When Ag3PdLa4 (space group P4/mmm, #123) is calculated with r²SCAN, the E_f is -0.39 eV per atom. When ordered CsZn0.75Cd0.25As (space group I-42m, #121) is calculated with PET-OMAD-S (machine-learned potential), the E_f is -0.42 eV per atom. When Sn2InNi2 (space group Pmmn, #59) is calculated with MACE-MPA-0 (machine-learned potential), the E_f is -0.13 eV per atom. When Pt3Hf2 (space group I4/mmm, #139) is calculated with r²SCAN, the E_f is -1.18 eV per atom. We ran r²SCAN+rVV10 on BaSrBi4O8 (space group Cm) (remark: doubtful: it includes the strain energy of another functional's geometry) and found that its E_f is -1.91 eV per atom. When ordered PbZr0.75Ti0.25O3 (space group Cm, #8) is calculated with r²SCAN+rVV10, the E_f is -2.73 eV per atom. We ran r²SCAN on β-niobium hemicarbide and found that its E_f is -0.61 eV per atom. In the lab, Nb2C (phase not stated) shows a formation enthalpy of -194.97 kJ/mol (298 K). When In4AuCu3AgPd3 (space group P3m1, #156) is calculated with r²SCAN, the E_f is -0.21 eV per atom.